Simulation summary

## YGaN2 (I41/amd)
MS2 results
remark: doubtful
reciprocal of the direction-averaged inverse hole effective mass: 0.559 m_0

## cubic BaTiO3 (Pm-3m), +1% uniaxial strain along [110], other dimensions held
r²SCAN results
elastic strain energy: 1.360 meV/atom
applied uniaxial stress (σ > 0 for tension): 3.373 GPa

## IrRu (Pm3̄m)
AM05 results
magnetic moment per atom: 0.0 μB per atom

## Sr2ZrHfO6 (Amm2), at 2 GPa
PBEsol results
conduction-band effective mass: 0.56 m_0

## Nb₂ZrHfSi₄ (Pmmm)
PBEsol results
mean atomic volume: 16 Å3/atom

## ZrAg₂BaTe₄ (Cmm2), +1% [010] uniaxial strain, lateral dimensions fixed
PBE results
reciprocal of the direction-averaged inverse hole effective mass: 0.586 m_0
elastic strain energy: 0.529 meV/atom
applied uniaxial stress (σ > 0 for tension): 0.550 GPa

## Al₅Sb₄Bi (R3m)
PBEsol results
conduction-band effective mass: 0.06 m_0

## AlGa₂InO₆ (Cm), +1.5% equibiaxial strain in (001)
PBEsol results
mean atomic volume: 11 Å3/atom

## AlPN₂ (P3m1)
LDA results
N(E) within ~0.4 eV of EF: 0.165 states/eV per atom

## Cu₂VSc (P4/mmm)
LDA results
magnetic moment per atom: 0.4 μB per atom

## NiCoSi₂ (P4/mmm)
PBEsol results
density: 6.774 g cm⁻³
mean NN distance: 2.393 Å
length of lattice vector a: 2.771 Å
cell parameter along the c axis: 5.551 Å
average Ni-site bond length (14 nearest neighbors): 2.569 Å

## Al₂AsSb (R3m), +1% equibiaxial strain in (112̄0)
TPSS results
elastic strain energy: 2.002 meV/atom
⟨σ∥⟩ (tension positive): 1.228 GPa